Computed values

In experiments on InP (F-43m), the band gap is 1.35 eV (300 K). Within GW (G0W0 from r²SCAN), InP (space group P42/mnm) is found to have a computed smallest direct gap of 1.491 eV.
Within DFT (LDA), cubic Li3PTe4 (space group #215) is found to have a computed smallest direct gap of 0.739 eV.